| Crystal | Symmetry | Case | Theory | Remark | ΔE<sub>f</sub> [eV] |
|---|---|---|---|---|---|
| Al2 C2 Hf3 Nb1 | No. 156 | neutral C self-interstitial, 32-atom supercell, referenced to the pure elements | GGA-PBEsol | - | 1.06 |
| Co1 Ir1 La1 Si2 | No. 119 | neutral Si-on-Co antisite, 25-atom supercell, referenced to the pure elements | SevenNet-0 (machine-learned potential) | - | 0.40 |
| ordered NbW<sub>0.5</sub>Mo<sub>0.5</sub>Se<sub>4</sub> | No. 187 | neutral W-on-Nb antisite, 36-atom supercell, referenced to the pure elements | r2SCAN+D3(BJ)-ATM | doubtful: it includes the strain energy of another functional's geometry | 1.06 |
| ordered PtS<sub>0.25</sub>Se<sub>0.5</sub>Te<sub>1.25</sub> | No. 156 | neutral Pt vacancy (site 2 of 4), 36-atom supercell, referenced to the pure elements | r²SCAN | doubtful: it includes the strain energy of another functional's geometry | 1.85 |
| CaCu2Zn2 | I4/mmm | neutral Cu interstitial, 25-atom cell, from the pure elements | HSE06 | doubtful: it includes the strain energy of another functional's geometry | 1.23 |
| Cu3 Ge1 | No. 194 | neutral interstitial N atom, 24-atom supercell, Cu-rich conditions | GGA-PBEsol | - | 2.37 |
| Ga5 O8 Zn1 | No. 119 | neutral Ga vacancy (4-fold site), 28-atom supercell, referenced to the pure elements | SevenNet-0 (machine-learned potential) | - | 1.72 |
| Ca1 In9 La2 | No. 123 | neutral In vacancy (site 4 of 4), 24-atom supercell, referenced to the pure elements | LDA | doubtful: it includes the strain energy of another functional's geometry | 1.30 |